Sr4Sb2N (I4/mmm)
functional: SCAN+rVV10
electronic density of states near the Fermi level (within about 0.2 eV): 0.599 states/eV per atom

ScAuIn (P63/mmc), (10-10) surface, 4.1 Å film
functional: HSE06
electronic density of states near the Fermi level (within about 0.2 eV): 0.439 states/eV per atom